First-principles data

SrPd2Pb2 in P4/nmm; PET-MAD-S 1.6 (machine-learned potential); enthalpy of formation -0.55 eV/atom
Sb2Se2Te in R-3m, +2% uniaxial strain along [0001]; r2SCAN+D3(BJ); energy relative to the unstrained structure 0.998 meV per atom; σ_uniaxial (tensile > 0) 0.562 GPa
MnCoBi3 in Cmmm, shear strain of +5.4% between the [001] and [010] directions; AM05; electronic DOS in a window of about ±0.2 eV centered on the Fermi energy 0.591 states/eV per atom; near-EF spin polarization -4.20 %; largest atomic spin magnetic moment 3.685 Bohr magnetons
Bi4As2Se3 in P-3m1, under uniaxial strain of +1.5% in the [1-100] direction; HSE06+D3; calculated smallest direct gap 0.707 eV; energy relative to the unstrained structure 1.564 meV per atom; σ_uniaxial (tensile > 0) 1.213 GPa
Cs2NaCoC6N6 in Fm-3m; HSE06; enthalpy of formation -0.21 eV/atom
PtPd3Ni2Si3 in Amm2, +0.75% biaxial strain in the (001) plane; r2SCAN; first-shell Pd bond distance (max.) 2.907 Å; εzz (z normal to the (001) plane) -0.912 %
Ta2Nb3Ag in Cmmm; MACE-MPA-0 (machine-learned potential); min. optical phonon freq. at Γ (imag. as negative) 49.05 cm⁻¹
NbMo3Se7Te in P3m1; HSE06+D3(BJ); calculated Eg 0.00 eV
Mn2C in Pnnm; PBEsol; ρ_calc 7.235 g/cc; mean distance to the closest neighbouring atom 1.913 Å; unit-cell parameter a 4.343 Å; lattice parameter b 4.611 Å; c lattice constant 2.793 Å; avg. NN distance at the Mn site (3 neighbors) 1.918 Å
HfS2 in R-3m; LDA; compression modulus 41 GPa; vs experiment: HfS2 (P-3m1): bulk modulus 31.9 GPa
Ti2Cu3Ag3 in Pmm2, -1.2% biaxial strain in the (001) plane; LDA; calculated Eg 0.00 eV
Au5Zn in P-62m, under uniaxial strain of -1.5% in the [0001] direction; PBEsol; electronic DOS in a window of about ±0.2 eV centered on the Fermi energy 0.275 states/eV per atom; energy relative to the unstrained structure 1.204 meV per atom; σ_uniaxial (tensile > 0) -1.102 GPa
GdCuSi in P6_3/mmc, -4.5% (10-10) biaxial strain; MACE-MPA-0 (machine-learned potential); volume 18.0 Å^3/atom
W5Al2C3 in R-3m, at 15 GPa; r2SCAN; unit-cell parameter a 2.963 Å; c lattice constant 47.76 Å; ρ_calc 13.85 g/cc; mean distance to the closest neighbouring atom 2.221 Å; shortest bond length from W to its first coordination sphere 2.081 Å; first-shell W bond distance (max.) 2.153 Å
Au4Ga3Sb in I4/mmm, in the Au4Sn3Sb lattice; r2SCAN; electronic DOS in a window of about ±0.2 eV centered on the Fermi energy 0.406 states/eV per atom
V4GaC2As in P-6m2; r2SCAN; elastic constant C33 326.9 GPa; elastic constant C44 164.8 GPa; VRH Poisson's ratio 0.233; speed of sound (longitudinal, polycrystalline) 7.481 km/s; aggregate shear-wave velocity VS 4.412 km/s; Debye temperature from elastic constants 639.2 K